| Crystal | Functional | Remark | Mean coordination by solid-angle shells | Mean bond length by solid-angle shells [Å] |
|---|---|---|---|---|
| Co0.81Sc0.12B0.07 amorphous alloy | DFT-r2SCAN | a learned potential made the glass; the density missed its lab check | 12.240 | 2.552 |
| Fe0.66B0.16P0.12Zr0.06 amorphous alloy | DFT-r2SCAN | a learned potential made the glass; the density missed its lab check | 11.760 | 2.517 |
| Ni0.34Zr0.25Ti0.24P0.17 amorphous alloy | DFT-r2SCAN | a learned potential made the glass; the density missed its lab check | 11.683 | 2.776 |